Calculated properties

Within r2SCAN meta-GGA, the indium aluminum nitride InAl3N4 (Cm) is found to have a volume of 11.6 Å³ per atom.